Simulation summary

- NbVS3 (space group P312): r2SCAN+rVV10 mass per unit volume 4.61 g/cm³, energy above the lowest-energy combination of other phases 9 meV/atom, cohesive energy per atom 5.55 eV atom⁻¹, DOS(EF) 0.12 per eV per atom
- triclinic Re(NH₃)₂O(OH)₂ (space group P1, No. 1): r2SCAN+rVV10 mass per unit volume 4.64 g/cm³, energy above the lowest-energy combination of other phases 57 meV/atom, cohesive energy per atom 3.95 eV atom⁻¹
- trigonal Cs₃(TeO₃)I (space group P3, No. 143): r2SCAN mass per unit volume 3.80 g/cm³, energy above the lowest-energy combination of other phases 51 meV/atom, cohesive energy per atom 3.37 eV atom⁻¹
- tetragonal LaScCo₂C₂ (space group P4̄m2, No. 115): PBEsol mass per unit volume 6.23 g/cm³, DOS(EF) 0.66 per eV per atom